Simulation summary

With HSE06, we obtain for fluorine in an interstitial site at the 4H-SiC(0001)/Ti3SiC2(0001) interface (areal density 3.05 × 10¹⁴ cm⁻²) (remark: a lone dopant may differ; an idealized interface; the same calculation in r2SCAN failed its lab check on Si and Ge) an n-type SBH modulation by the interfacial dopant, relative to the undoped contact of -0.50 eV.
Calculations on F-43m BP(110) on Fd-3m Ge(110) with r2SCAN+rVV10 with HSE06 band edges yield a VBO (film − the substrate) of -0.82 eV and a CBO (film − the substrate) of 0.46 eV.
With HSE06 with r2SCAN's spin-orbit shift, we obtain for the Sb2Te2Se/In2Se3-tet vdW heterojunction a calculated energy gap of the bottom layer of 1.504 eV and a calculated energy gap of the top layer of 0.762 eV.
With r2SCAN+rVV10 with HSE06 band edges, we obtain for cubic Ca2Nb2O7 (110) on cubic Gd2Sn2O7 (110) (remark: 4f levels left out) a VBO (film − the substrate) of 1.14 eV and a CBO (film − the substrate) of -0.49 eV.
Calculations on an orthorhombic Si2N2O (110)/InSe (0001) [P6_3/mmc] stack with r2SCAN+rVV10 yield a work of separation of 0.43 J/m2, a shortest interfacial contact distance of 2.51 angstrom and an interface dipole of 1.31 eV.
With r2SCAN+rVV10, we obtain for a tetragonal BaO2 (110)/tetragonal AgInS2 (110) stack a work of separation of 0.64 J/m2, a shortest interfacial contact distance of 2.12 angstrom and an interface dipole of -2.57 eV.
Calculations on Pbca PdS2(001) on P4mm BaTiO3(100) with r2SCAN+rVV10 with HSE06 band edges yield a VBO (film − the substrate) of 1.42 eV and a CBO (film − the substrate) of -0.96 eV.
With r2SCAN+rVV10, we obtain for P3221 SiO2(10-10) on Im-3m W(110) (remark: this method missed its lab check) a film ε∞,zz (z along the surface normal) of 2.43.